DFT results

W(110) (clean), band of the skeletal bend at C bonded to two C, N and two W (mixed with the symmetric W-C stretch of C bonded to two C, N and two W; the 3rd highest in wavenumber of 3 such; one mode per cell) at the reacting site after the step aniline → NHPh* + H* (aniline dissociates at a bond to H), 1.1 nm² cell
functional: r2SCAN+rVV10
remark: not checked against measurements; the product may have lower forms
infrared intensity I⊥ (per cell, field perpendicular to the surface plane): 0.2 km/mol

amorphous Al2O3 with a surface OH density of 7.2 nm⁻², band of the O-H stretch of hydrogen-bonded OH bonded to two Al (the lower in wavenumber of 2 such; one mode per cell), 1.1 nm² cell
functional: DFT-PBEsol
remark: not checked against measurements; one small patch, and a learned potential made the glass; rough, from few k-points
IR intensity per cell summed over both in-plane directions: 1400 km/mol

SiO2(101) (α-cristobalite, 4.9 single silanols/nm²), band of the rock of CH3 bonded to C (mixed with the twist of CH2 bonded to C and Mo; the higher in wavenumber of 2 such; one mode per cell) at the reacting site after the step O-MoCl4* + AlEt3 → O-MoEtCl3* + AlEt2Cl (earlier: MoCl5 binds at O-H and loses Cl as HCl), 1.6 nm² cell
functional: r2SCAN+rVV10
remark: not checked against measurements; the product may have lower forms
infrared intensity I⊥ (per cell, field perpendicular to the surface plane): 0.0 km/mol

bare silicon (001) surface with a 2×1 reconstruction, band of the bend of SiH bonded to C and two Si (mixed with the C-Si stretch of SiH2 bonded to C and Si; skeletal bend at C bonded to four Si; the highest in wavenumber of 3 such; one mode per cell) at the reacting site after the step Si2H6(g) → Si2H5* + H* (at the two atoms of one dimer (bare Si and bare C)), 2.4 nm² cell
functional: DFT-PBEsol
remark: not checked against measurements; the product may have lower forms; rough, from few k-points
IR intensity per cell summed over both in-plane directions: 10 km/mol

amorphous InGaZnO4 with a surface OH density of 6.9 nm⁻², band of the O-H stretch of hydrogen-bonded OH bonded to Ga and In (the lower in wavenumber of 2 such; one mode per cell) at the reacting site before the step O-SiH2(NEt2)* + H2O → O-SiH2(OH)* + HNEt2 (earlier: SiH2(NEt2)2 binds at O-H and loses NEt2 as HNEt2), 1.2 nm² cell
functional: DFT-PBEsol
remark: not checked against measurements; one small patch, and a learned potential made the glass
infrared intensity I⊥ (per cell, field perpendicular to the surface plane): 280 km/mol

hydroxylated (-111) face of monoclinic-phase HfO2 with singly coordinated OH at 2.3 nm⁻² and bridging OH at 2.3 nm⁻², band of the rock of CH3 bonded to C (mixed with the twist of CH2 bonded to C and Zn; the lower in wavenumber of 2 such; 2 modes per cell) at the reacting site after the step O-H* + ZnEt2 → O-ZnEt* + C2H6, 1.3 nm² cell
functional: r2SCAN+rVV10
remark: not checked against measurements; the product may have lower forms
infrared intensity I⊥ (per cell, field perpendicular to the surface plane): 1.2 km/mol

Ru(0001) with 0.25 ML of O in hcp hollows, (2×2), band of the wag of CH2 bonded to C and Ru (mixed with the bend of CH bonded to two C and Pt; one mode per cell) at the reacting site after the step Pt(MeCp)Me3 → C9H15Pt* + H* (Pt(MeCp)Me3 dissociates at a C-H bond of the ring's methyl), 1.0 nm² cell
functional: DFT-PBEsol
remark: not checked against measurements; the product may have lower forms
infrared intensity I⊥ (per cell, field perpendicular to the surface plane): 0.5 km/mol

Al(111) (clean), band of the C-C stretch of CH bonded to two C (mixed with the bend of CH bonded to two C; the 3rd highest in wavenumber of 4 such; one mode per cell) at the reacting site after the step RuCp2 → Ru(C5H5)* + C5H5*, 1.1 nm² cell
functional: rev-vdW-DF2
remark: not checked against measurements; the product may have lower forms
infrared intensity I⊥ (per cell, field perpendicular to the surface plane): 0.2 km/mol

β-Si3N4(0001) with 6.0 NH2/nm² and 6.0 NH/nm², band of the symmetric Si-O stretch of O bonded to C and Si (mixed with the motion of the slab's own bonds; the lower in wavenumber of 2 such; one mode per cell) at the reacting site after the step N-H* + Si(nPr)(OMe)3 → N-Si(nPr)(OMe)2* + MeOH, 1.5 nm² cell
functional: r2SCAN+rVV10
remark: not checked against measurements; the product may have lower forms; less sure, as it couples to atoms that were held
infrared intensity I⊥ (per cell, field perpendicular to the surface plane): 3.9 km/mol

diamond(111), with one H on each top C atom, band of the antisymmetric deformation of CH3 bonded to N (mixed with the umbrella of CH3 bonded to N; 12 modes per cell) at the reacting site after the step C-H* + Hf(NMe2)4 → C-Hf(NMe2)3* + HNMe2, 0.9 nm² cell
functional: rev-vdW-DF2
remark: not checked against measurements; the product may have lower forms
infrared intensity I⊥ (per cell, field perpendicular to the surface plane): 17 km/mol

bare p(2x2) Ge(100) slab with buckled Ge–Ge dimers, band of the symmetric N-C stretch of CH3 bonded to N (the higher in wavenumber of 2 such; 3 modes per cell) at the reacting site after the step Hf(NMe2)4 → Hf(NMe2)3* + NMe2*, 1.3 nm² cell
functional: DFT-PBEsol
remark: not checked against measurements; another conformer than in r2SCAN+rVV10; the product may have lower forms
infrared intensity I⊥ (per cell, field perpendicular to the surface plane): 41 km/mol

Mo(110) (clean), band of the symmetric C-H stretch of CH3 bonded to N (one mode per cell) at the reacting site after the step NMe2* → MeN=CH2* + H* (earlier: NMe2 is adsorbed alone), 1.1 nm² cell
functional: rev-vdW-DF2
remark: not checked against measurements; the product may have lower forms
infrared intensity I⊥ (per cell, field perpendicular to the surface plane): 21 km/mol